C8H7N3O4 (space group P-1) | r2SCAN + spin-orbit coupling | spin splitting ΔEVB 0.00 meV | k-linear spin-splitting coefficient of the valence band 0.00 eV Å | SOC-induced conduction-band spin splitting 0.00 meV | spin-splitting coefficient α for conduction electrons 0.00 eV Å